Simulation summary

Compound & Space group & Case & Theory & Remark & Result \\
\hline
tantalum nitride (TaN) & P$\bar{6}$m2 & helium interstitial migration, ∥ [001], fastest axis & r2SCAN+rVV10 + harmonic transition-state theory on rescaled r2SCAN geometries and vibrations & not checked against measurements; most of the impurity would be trapped at vacancies, so a measured diffusivity would be lower & log10 of the diffusivity in m²/s (100 °C) -20.2; log10 of the diffusivity in m²/s (400 °C) -13.9; log10 of the diffusivity in m²/s (800 °C) -10.9; activation energy of diffusion (Arrhenius slope at 400 °C) 1.06 eV; log10 of the diffusion prefactor D0 in m²/s (400 °C) -6.0 \\
the gas-phase dissociative electron attachment e⁻ + C3F8 → i-C3F7 + F⁻ & - & parent molecule: octafluoropropane & r2SCAN-D4//ωB97X-D3(BJ) & not checked against measurements & thermochemical threshold energy at 0 K 1.54 eV \\
bilayer of α-In2Se3-type Ga2Se3 (fourfold side up) on α-In2Se3-type Ga2Se3 (fourfold side down) in AbBcA BcAaB stacking & - & atomic planes listed from the bottom, A/B/C for anions and a/b/c for cations & rev-vdW-DF2 & not checked against measurements & interlayer shear mode of rigid layers 14.9 cm-1; interlayer breathing mode of rigid layers 22.6 cm-1 \\
amorphous InGaZnO$_{4}$ with a low mass density of 5.53 g cm⁻³ & - & Zn atom (bonded to 4 O; 3.43 Å from the defect) at an O vacancy holding one H (charge +1; as H on metal; the missing O was bonded to 1 Ga and 3 Zn; nearest metals Ga at 1.9 Å, Zn at 2.1 Å, Zn at 2.7 Å, Zn at 3.3 Å and Zn at 3.4 Å) & DFT-r2SCAN & such values missed their lab check; a learned potential made the glass; the sign means little, as η is near 1 & quadrupole coupling C_Q of ⁶⁷Zn -25.1 MHz; field-gradient asymmetry η 0.99 \\
gas-phase abstraction from ZnCl$_{2}$ by SiH$_{3}$ to form ZnCl and SiH$_{3}$Cl & - & - & transition-state theory with Eckart tunneling on CCSD(T)//ωB97X-D3(BJ) & this method's rates of abstraction were about tenfold off measurements; its basis overbinds saddles with such heavy atoms, so the barrier is probably too low & log10 of the rate constant in cm³ molecule⁻¹ s⁻¹ (100 °C, high-pressure limit) -15.1; log10 of the rate constant in cm³ molecule⁻¹ s⁻¹ (200 °C, high-pressure limit) -14.5; log10 of the rate constant in cm³ molecule⁻¹ s⁻¹ (300 °C, high-pressure limit) -14.0; log10 of the rate constant in cm³ molecule⁻¹ s⁻¹ (400 °C, high-pressure limit) -13.7 \\
clean Si(001)-2×1 & - & band of the Si-H stretch of SiH3 bonded to Sn (one mode per cell) at the reacting site after the step SiH4(g) → SiH3* + H* (at the two atoms of one dimer (bare Si and bare Sn)), 2.4 nm² cell & rev-vdW-DF2 & not checked against measurements; the product may have lower forms & infrared intensity (per cell, field normal to the surface) 30 km/mol \\
gaseous MgCp(SMe) & - & name: (cyclopentadienyl)(methanethiolato)magnesium & B2GP-PLYP-D3(BJ)//ωB97X-D3(BJ) & not checked against measurements & vertical ionization energy 8.22 eV; adiabatic ionization energy 8.02 eV; adiabatic electron affinity 0.25 eV; anion vertical detachment energy 0.98 eV \\
a-Ga-Zn-O (cation ratio Ga:Zn = 5:1) & - & Ga atom (bonded to 4 O; 2.95 Å from the defect) at an O vacancy holding one H (charge +1; as H on metal; the missing O was bonded to 2 Ga and 1 Zn; nearest metals Ga at 1.9 Å, Ga at 2.0 Å, Ga at 3.2 Å, Ga at 3.3 Å and Zn at 3.5 Å) & DFT-r2SCAN & not checked against measurements; a learned potential made the glass; without the cell's charged background, about 0.2 eV higher per unit of positive charge; with the core hole its sign may differ & initial-state Ga 1s binding-energy shift (relative to its element's mean in the defect-free film) 0.34 eV; initial-state Ga 1s binding-energy shift (relative to the same atom without the defect) 0.21 eV \\
AlF$_{3}$ (amorphous) & - & reaction Al(acac)* + F* + Hacac(g) → Al(acac)2* + HF(g) at a top Al atom (originally bonded to 5 F), cell area 1.39 nm² & RPBE//r2SCAN+rVV10 & not checked against measurements; crowded by its periodic images; one site of one small amorphous model & reaction energy of the ligand's uptake 0.63 eV \\
reaction MoCp(CO)2(NO)* → Mo(cyclo[CCHCHCHCH])(CO)2(NO)* + H* on Mo(110) precovered with 11.4 H per nm² & - & A = 1.75 nm² & harmonic transition-state theory on RPBE//rev-vdW-DF2 & the barrier may be too high, as the path starts above the reactants' lowest state; may be too fast, as any rise to the separated fragments isn't counted & log10 of the reaction probability per collision from the gas (300 °C, if the layer doesn't block it) -0.9 \\
gas-phase dissociative ionization e⁻ + SiF2(NHMe) → SiF2 + NHMe⁺ (rearranged) + 2 e⁻ & - & - & r2SCAN-D4//ωB97X-D3(BJ) & not checked against measurements & thermochemical threshold energy at 0 K 8.62 eV \\
CuAu-ordered GaAlAs2 & P-4m2 & P on Al's site, an ordered alloy & G0W0@r2SCAN + r2SCAN relaxation energies & a charge may not be stable; not converged with the cell's size; not checked against measurements & transition level above valence band (0/-1) 1.93 eV \\